- La2NiO4 in #129: r2SCAN+U net spin moment 0.0 μ_B/atom